Q: What does r²SCAN give for the (100) surface of SrPtAl2 [Cmcm] (ending in SrPtAl2 over SrPtAl2)?
A: The half the trace of the surface stress tensor (tensile positive) is 0.7 N/m.

Q: What does r²SCAN give for the (100) surface of Sr<sub>2</sub>Pd [Pnma] (Sr termination above Sr and Pd)?
A: The half the trace of the surface stress tensor (tensile positive) is 1.4 N/m.

Task: estimate the r²SCAN result for the (101) surface of CaNi<sub>2</sub>P<sub>2</sub> [I4/mmm] (a half layer of Ca termination above Ni).
Answer: half the trace of the surface stress tensor (tensile positive) 0.9 N/m

Task: estimate the r²SCAN result for the (10-1) surface of Ca<sub>2</sub>FeReO<sub>6</sub> [P2<sub>1</sub>/c] (a half layer of O termination above a half layer of O, O, Ca<sub>2</sub>FeRe, O, 2 O, 2 O and O).
Answer: half the trace of the surface stress tensor (tensile positive) 0.5 N/m